When a surface O atom (bonded to O and 3 Hf; 2.8 Å below the adsorbate-free surface's top heavy atom) beside reacted F2 (split into 2 × F (on Hf)) on fluorinated m-HfO2(001) with 7.6 bridging F/nm² (surface concentration Γ = 0.95 nm⁻²) is calculated with r²SCAN on r²SCAN+rVV10 geometries (remark: one of several forms of this termination; the surface is metastable, as it has a lower form; other products may be lower; less sure, as electrons probably drifted into a level that the hole pulls down), the QTAIM charge of O in the presence of the core hole, including the hole's charge is -0.46 e.